Simulation summary

1. monoclinic ZrO2 (P21/c, #14), N_{O}-Y_{Zr} complex, charge +1, spin 1/2, on the O site with 3 Zr at a mean 2.09 Å, about C1 symmetry, nucleus: Zr with 6 O at 2.07 to 2.28 Å and 1 N at 2.28 Å, 2.28 Å from the atom with the most spin: DD-PBE0 on HSE06 geometries (remark: the isotropic part is numerically unsure by about 3 MHz; the isotropic part lacks core polarization) ⁹¹Zr Fermi contact term A_iso 8.97 MHz
2. corundum (Al2O3), F_{O}-Zr_{Al} complex, charge +1, spin 1/2, about C1 symmetry, nucleus: Zr with 5 O at 1.99 to 2.16 Å and 1 F at 2.12 Å, part of the defect and with the most spin: DD-PBE0 on HSE06 geometries (remark: hardly checked against measurements for such a metal; much of the isotropic part may be the PAW potential's error; the isotropic part is numerically unsure by about 3 MHz; the orbital term is left out, and may be large; the isotropic part lacks core polarization) ⁹¹Zr Fermi contact term A_iso 161 MHz
3. ordered Hf0.5Zr0.5O2 (Pc, #7), C_{O}-W_{Hf} complex, polar orthorhombic phase, Hf and Zr in alternate (001) planes, charge -1, spin 1/2, on the O site with 1 Hf and 2 Zr at a mean 2.11 Å, about C1 symmetry, nucleus: Zr with 6 O at 2.10 to 2.28 Å and 1 C at 2.15 Å, 3.53 Å from the atom with the most spin: PBEsol on HSE06 geometries (remark: hardly checked against measurements for such a metal; the isotropic part is numerically unsure by about 3 MHz; the isotropic part lacks core polarization) ⁹¹Zr Fermi contact term A_iso 5.72 MHz
4. cubic Y2O3 (Ia-3, #206), Hf_{Y}-Zr_{Y} complex, charge +1, spin 1/2, on the Y site with 6 O at a mean 2.28 Å and the Y site with 6 O at a mean 2.28 Å, about C1 symmetry, nucleus: Zr with 6 O at 2.11 to 2.26 Å, part of the defect and with the most spin: r2SCAN on HSE06 geometries (remark: hardly checked against measurements for such a metal; much of the isotropic part may be the PAW potential's error; the isotropic part is numerically unsure by about 3 MHz; the orbital term is left out, and may be large; the isotropic part lacks core polarization; in a test radical the isotropic part was over 25% off the all-electron value) ⁹¹Zr Fermi contact term A_iso -38.0 MHz
5. ZrSiO4 (I41/amd), La on Zr's site next to interstitial H, charge +1, spin 1/2, about C1 symmetry, nucleus: Zr with 8 O at 2.06 to 2.30 Å, 2.22 Å from the atom with the most spin: DD-PBE0 on HSE06 geometries (remark: this charge is never the stable one; the isotropic part is numerically unsure by about 3 MHz; the isotropic part lacks core polarization) ⁹¹Zr Fermi contact term A_iso 10.1 MHz
6. wurtzite AlN (P63mc), Ge on Al's site next to Zr on Al's site, charge -1, spin 1/2, about Cs symmetry, nucleus: Zr with 4 N at 2.01 to 2.28 Å and 1 Ge at 2.60 Å, part of the defect and with the most spin: PBEsol on HSE06 geometries (remark: hardly checked against measurements for such a metal; much of the isotropic part may be the PAW potential's error; the isotropic part is numerically unsure by about 3 MHz; the orbital term is left out, and may be large; the isotropic part lacks core polarization) ⁹¹Zr Fermi contact term A_iso 40.6 MHz
7. bixbyite In2O3 (Ia-3), Zn on In's site next to Zr on In's site, charge +1, spin 1/2, on the In site with 6 O at a mean 2.19 Å and the In site with 6 O at a mean 2.19 Å, about C1 symmetry, nucleus: Zr with 6 O at 2.06 to 2.19 Å, part of the defect, 6.17 Å from the atom with the most spin: HSE (remark: the isotropic part is numerically unsure by about 3 MHz; the isotropic part lacks core polarization) ⁹¹Zr Fermi contact term A_iso 0.10 MHz
8. alpha-quartz SiO2 (P3221), Zr on Si's site next to interstitial O, charge -1, spin 1/2, about C1 symmetry, nucleus: Zr with 5 O at 1.95 to 2.06 Å, part of the defect, 2.06 Å from the atom with the most spin: PBEsol on HSE06 geometries (remark: the isotropic part is numerically unsure by about 3 MHz; the isotropic part lacks core polarization) ⁹¹Zr Fermi contact term A_iso 18.9 MHz